When B2 PdAl (space group Pm-3m) is calculated with WC, the DOS near E$_{F}$ (about ±0.4 eV) is 0.317 states/eV per atom.